[r²SCAN] amorphous InGaZnO4, O atom (bonded to 3 In and 1 Zn; 2.73 Å from the defect) at interstitial H (charge +1; as a hydroxyl; nearest metals Ga at 2.4 Å, Ga at 2.5 Å, In at 2.5 Å, In at 2.6 Å and Zn at 3.3 Å) (remark: not checked against measurements; a learned potential made the glass; without the cell's charged background, about 0.2 eV higher per unit of positive charge; with the core hole its sign may differ): O 1s XPS binding energy shift (initial-state approximation) referenced to the mean of all O sites in the defect-free film = 0.33 eV, O 1s binding energy shift without final-state effects, relative to the same atom in the absence of the defect = 0.24 eV